Q: What does PET-OMAD-S (machine-learned potential) give for ordered K$_{0.5}$Rb$_{0.5}$BiS$_2$ in C2?
A: The energy of formation is -0.76 eV/atom.

Q: What does r²SCAN give for NiCo2SiGe in P-6m2 (at 3 GPa)?
A: The volume is 11.8 Å³/atom.

Task: estimate the WC result for CdSc$_4$P$_4$S in R3m.
Answer: energy of formation -0.92 eV/atom

Q: What does RS-DDH give for CaCu$_2$SiS$_4$ in I-42m (uniaxial [100] strain of +0.8%)?
A: The calculated band gap is 3.14 eV.